Calculated properties

Task: estimate the HSE06-D3//r2SCAN+rVV10 result for SiH3(NMe2) adsorbed on amorphous InGaZnO4 with 6.9 OH per nm² (coverage 0.86 per nm², intact) (remark: not checked against measurements; partly dissociated, with a bond stretched by over 18%; one small patch, and a learned potential made the glass; the surface is metastable, as it has a lower form).
Answer: adsorption energy, defined as E(adsorbate/surface) − E(surface) − E(free adsorbate) -1.29 eV

Task: estimate the PBEsol at r2SCAN's lattice result for a P dopant on an Al site in alpha-Al₂O₃ (R3̄c) (charge 0, C3 symmetry).
Answer: average P–O bond length (3 bonds of the defect P, 80-site supercell, single k-point) 1.807 Å

Q: What does TASK on r2SCAN geometries give for Ta-doped InGaZnO₄ (R3m, 25% of Ga sites substituted, 3.1×10²¹ cm⁻³) (crystal with Ga and Zn in separate layers, periodic array of neutral dopants, at the undoped r2SCAN lattice, no spin-orbit coupling) (remark: not checked against measurements)?
A: The atom-projected weight of Ta at the conduction band edge EC is 2.2 % and the minority-minus-majority spin splitting of the conduction band minimum (CBM) is 0.077 eV.

Task: estimate the PBEsol ΔSCF on HSE06 geometries result for an O atom (bonded to 2 Si at 1.63 to 1.64 Å with an angle of 138°; 3.4 Å from the defect's centre; 0.1 Å into the Si from the interface) at a Si dangling bond (backed by three Si, a centre of the Pb family) (charge -1; 1.1 Å into the Si from the interface) in a stack of SiO₂/Si(001) stack (structure 4) (remark: atoms' shifts narrowly missed their lab check; one small model of the interface).
Answer: EB(O 1s, with defect) − EB(O 1s, same atom without defect) -0.69 eV, O 1s binding-energy shift excluding final-state screening, vs. the same atom with no defect -0.58 eV and core-hole screening contribution to the O 1s shift with respect to the same atom in the absence of the defect -0.11 eV

Q: What does transition-state theory on rev-vdW-DF2//r2SCAN+rVV10 give for the reaction C2H2(g) → C2H2* (addition to dangling bonds; one C atom bonds to the bare site) at a bare Si atom on otherwise H-covered 4H-SiC(0001) (a neighbouring Si bears H, 0.98 nm² cell) (remark: r2SCAN+rVV10 missed its lab check on barriers)?
A: The log10 of the number of barrier crossings per second per free site from the gas at 1 Torr, 1100 °C is 4.4, the log10 of the number of barrier crossings per second per free site from the gas at 1 Torr, 1350 °C is 4.4 and the log10 of the number of barrier crossings per second per free site from the gas at 1 Torr, 1600 °C is 4.5.

Task: estimate the ωB97M-V//ωB97X-D3(BJ) result for the electron-induced fragmentation of gas-phase GaO into O⁺, a neutral gallium atom and 2 outgoing electrons (remark: not checked against measurements).
Answer: thermodynamic energy threshold E_thr at 0 K 17.81 eV

Q: What does HSE06 hybrid DFT give for a pair made of a F dopant on an O site and the O vacancy in baddeleyite-type HfO₂ (in its lowest form at each charge) (remark: the pair may not be bound; not checked against measurements)?
A: The trace of the relaxation volume tensor for q = +3, EF at the VBM is 1.6 Å³, the relaxation volume ΔV_rel of the +3 charge state, Fermi energy at the conduction band edge is 1.8 Å³, the biaxial strain coefficient of the formation energy ((001) plane, tensile strain positive) in charge state +3, Fermi energy at the valence-band maximum is 36 meV/% and the strain derivative of the defect formation energy under uniaxial tension along [100], charge state +3, Fermi level at the VBM is 80 meV/%.

Task: estimate the r2SCAN-D4//ωB97M-V result for the gas-phase reaction AsH2(NEtMe) → AsH3 + MeN=CHMe (remark: not checked against measurements).
Answer: single-step barrier height in enthalpy at 298 K 228.8 kJ/mol

Task: estimate the HSE06 on r2SCAN geometries result for an H atom (neighbours In at 2.05 Å (which has 4 O), In at 2.06 Å (4 O), In at 2.32 Å (5 O); nearest O at 2.62 and 2.62 Å) at an O vacancy holding two H (charge 0; as two H on metals; the missing O was bonded to 4 In; nearest metals In at 2.2 Å, In at 2.2 Å, In at 2.2 Å, In at 2.3 Å and In at 3.7 Å) in a-In–Ga–Zn–O with cation ratio In:Ga:Zn = 4:1:1 (remark: such values missed their lab check, which had only other elements; a learned potential made the glass; includes a lasting rearrangement of the glass).
Answer: ²H quadrupole coupling C_Q (eQV_zz/h) 0.027 MHz and EFG tensor asymmetry 0.56

Task: estimate the r2SCAN+rVV10 result for the etch step (*O)2SiF2 + HF(g) → (*O)SiF3 + *OH (HF breaking the Si-O back bond; once the site has reacted with 1 HF) on amorphous SiO2 with 4.1 OH per nm² (at a site where one Si atom starts bonded to F at 1.57, F at 1.57, O at 1.61, O at 1.61 Å, 1.45 nm² cell) (remark: this method missed its lab check on barriers; one patch of a glass that a learned potential made; one site of one small amorphous model; the surface is metastable, as it has a lower form).
Answer: activation energy from the adsorbed state 1.46 eV, apparent activation barrier relative to the separated reactants 0.70 eV and reverse reaction barrier 1.30 eV

Q: What does HSE06 (relaxed in HSE06) + transition-state theory with r2SCAN prefactors give for interstitial H in amorphous In-Ga-Zn oxide (In:Ga:Zn = 5:1:3) (168-atom sample no. 6) (remark: a learned potential made the glass; the activation energy is too high, to judge by measurements)?
A: The effective activation energy of defect diffusion, charge state +1, 100 to 400 °C is 1.33 eV and the base-10 logarithm of the diffusivity prefactor D0 in cm²/s in the +1 charge state, 100–400 °C is -0.9.

Task: estimate the r2SCAN ΔSCF on r2SCAN+rVV10 geometries result for an F atom (bonded to Si; one of 2 alike) of intact adsorbed SiF2 on clean Si-Co-Si trilayer-terminated CoSi₂(111) (coverage 0.91 per nm²) (remark: not checked against measurements).
Answer: F 1s core-electron binding energy shift (ΔCEBE) relative to F bound to Si in an isolated SiF₂ molecule once the adsorbate-free substrate's work function is added -2.28 eV, initial-state contribution to the fluorine 1s chemical shift from fluorine bonded to silicon in SiF₂ vapour, corrected by adding the adsorbate-free substrate's work function 0.27 eV and F 1s BE shift due to final-state effects, referenced to F bound to Si in SiF₂ vapor (WF of the adsorbate-free surface added to the BE) -2.55 eV

Task: estimate the rev-vdW-DF2 result for NO(ads) on Pt(111) (1.29 nm² cell).
Answer: adsorption energy per adsorbate averaged over the adlayer, 0.8 per square nanometre, negative if bound -2.07 eV, adsorption energy per adsorbate averaged over the adlayer, 2.3 per square nanometre, negative if bound -2.01 eV, adsorption energy per adsorbate averaged over the adlayer, 4.7 per square nanometre, negative if bound -1.88 eV, adsorption energy per adsorbate averaged over the adlayer, 7.0 per square nanometre, negative if bound -1.74 eV, adsorption energy per adsorbate averaged over the adlayer, 9.3 per square nanometre, negative if bound -1.65 eV and adsorption energy per adsorbate averaged over the adlayer, 11.7 per square nanometre, negative if bound -1.48 eV

Task: estimate the optB88-vdW//r2SCAN+rVV10 result for the reaction ZnEt2 → ZnEt* + Et* (ZnEt2 = diethylzinc) on clean Mo(110) (1.12 nm² cell) (remark: r2SCAN+rVV10 missed its lab check on barriers; the saddle may be that of another motion).
Answer: activation barrier from the adsorbed state 0.01 eV and ΔETS (vs. separated reactants) -1.67 eV

Q: What does a collision-limit estimate on ωB97M-V//PBE0-D3(BJ) give for the gas-phase reaction Bi(SMe)3 → Bi(SMe)2 + SMe (remark: not checked against measurements)?
A: The upper bound on log10(k∞/s⁻¹) at 200 °C is -4.0, the upper bound on log10(k∞/s⁻¹) at 300 °C is 0.0 and the upper bound on log10(k∞/s⁻¹) at 400 °C is 2.8.

Task: estimate the r2SCAN meta-GGA result for a self-supporting film (orientation (100), thickness 3.06 nm) of Al₃Sc (Pm3̄m) (15 atomic layers, both faces Al-terminated, 300 K, current along [010], by projection on atomic spheres).
Answer: G_layer/G_total (ballistic, layer 1 from the top, Al) 4.0 %, relative contribution of atomic layer 2 from the top (aluminum and scandium) to the ballistic conductance 10.3 %, G_layer/G_total (ballistic, layer 3 from the top, Al) 2.6 %, relative contribution of atomic layer 4 from the top (aluminum and scandium) to the ballistic conductance 10.1 %, G_layer/G_total (ballistic, layer 5 from the top, Al) 3.1 % and relative contribution of atomic layer 6 from the top (aluminum and scandium) to the ballistic conductance 11.2 %

Task: estimate the RPBE ΔSCF on r2SCAN+rVV10 geometries result for an F atom (bonded to Ir of the surface; F-surface Ir 2.00 Å; one of 2 alike) of reacted NF3 (split into NO (with O from the slab, with no bond to the surface) and 3 × F (on Ir)) on Ir(111) surface with a 1/4 ML (2×2) oxygen overlayer in fcc hollow sites (coverage 0.98 per nm²) (remark: not checked against measurements; other products may be lower).
Answer: F 1s core-electron binding energy shift (ΔCEBE) relative to F bound to N in an isolated NF₃ molecule once the adsorbate-free substrate's work function is added -6.74 eV

Task: estimate the DFT (PBEsol) result for atomic oxygen adsorbed on the (111) surface of Ni (Fm3̄m) (unreconstructed, with the A step (close-packed, with a square microfacet), on the vicinal (557) surface with terraces 12.0 Å wide, one O per 7.3 Å of step, with O in the terrace's middle, bonded to 1 Ni of the terrace).
Answer: perpendicular distance d⊥ above the bulk-terminated terrace 1.69 Å and nearest O–Ni separation 1.65 Å

Q: What does r2SCAN+rVV10 give for an unsupported (110) nanosheet comprising 6 cationic layers of t-ZrO₂ (P42/nmc) (indexed on a 3.6 × 3.6 × 5.2 Å cell, with 1 × (3 O replaced by 2 N) on each face per 26 Å² cell) (remark: not checked against measurements; it may have no barrier to the lower form; only metastable)?
A: The bond length averaged over cation layer 1 counting inward from the surface with the higher vacuum level E_vac is 2.094 Å, the bond length averaged over cation layer 2 counting inward from the surface with the higher vacuum level E_vac is 2.164 Å, the bond length averaged over cation layer 3 counting inward from the surface with the higher vacuum level E_vac is 2.169 Å, the bond length averaged over cation layer 4 counting inward from the surface with the higher vacuum level E_vac is 2.166 Å, the bond length averaged over cation layer 5 counting inward from the surface with the higher vacuum level E_vac is 2.149 Å and the bond length averaged over cation layer 6 counting inward from the surface with the higher vacuum level E_vac is 2.060 Å.

Q: What does r2SCAN+rVV10 on r2SCAN geometries give for interstitial Al in amorphous Zn₂SiO₄ (charge +1, Fermi level at mid-gap, mean over cells' lowest sites) (remark: not checked against measurements; a learned potential made the glass; charge or spin leaves the guest in some cells)?
A: The heat of solution relative to bulk Al is -4.03 eV and the solution energy relative to a free aluminum atom is -7.77 eV.

Q: What does harmonic transition-state theory on rev-vdW-DF2 give for the dissociation of adsorbed RuO₄ into adsorbed RuO₃ and O on Ru(101̄5) (remark: this method missed its lab check on barriers; it probably has a faster way to split)?
A: The decadic logarithm of the forward rate coefficient in s⁻¹ at 200 °C is 11.9, the decadic logarithm of the forward rate coefficient in s⁻¹ at 300 °C is 12.1, the decadic logarithm of the forward rate coefficient in s⁻¹ at 400 °C is 12.2, the 300 °C reverse rate constant per site at unit coverages, log10(k/s⁻¹) is 3.6 and the log10 of the reactive sticking coefficient at 300 °C is 0.0.

Task: estimate the r2SCAN+rVV10//rev-vdW-DF2 result for the reaction Ti(CH3)2Cp2* → Ti(CH3)Cp2* + CH3* on Si-terminated C54-TiSi2(111) precovered with 8.8 Si per nm² (1.82 nm² cell) (remark: the same calculation in rev-vdW-DF2 missed its lab check on clean surfaces' barriers; the search may have missed a lower arrangement of the layer; the top lies below the separated reactants or products).
Answer: transition-state energy relative to the gas-phase reactant -0.72 eV and transition-state destabilisation relative to the clean surface, both energies referenced to the gas (positive = less stable) -0.09 eV

Task: estimate the B2GP-PLYP-D3(BJ)//ωB97X-D3(BJ) result for the gas-phase dissociative ionization e⁻ + SeMeCl → SeMe⁺ + Cl + 2 e⁻ (remark: not checked against measurements).
Answer: thermodynamic energy threshold E_thr at 0 K 11.35 eV

Task: estimate the HSE06 ΔSCF on r2SCAN geometries result for an O atom (of a hydroxyl; neighbours In at 2.24 Å (which has 5 O), In at 2.25 Å (6 O), In at 2.37 Å (6 O); H at 0.993 Å; 0.99 Å from the defect) at interstitial H (charge -1; as a hydroxyl; nearest metals In at 2.6 Å, In at 2.8 Å, In at 2.9 Å, Ga at 3.0 Å and In at 3.1 Å) in a-In–Ga–Zn–O with cation ratio In:Ga:Zn = 2:2:1 (remark: a learned potential made the glass; the structure isn't a minimum in HSE06; metals trap two of the electrons, and in HSE06 such forms are almost never as stable as charge +1; includes a lasting rearrangement of the glass; without the cell's charged background, about 0.2 eV higher per unit of positive charge).
Answer: ΔBE(O 1s) relative to the O mean in the defect-free film 1.09 eV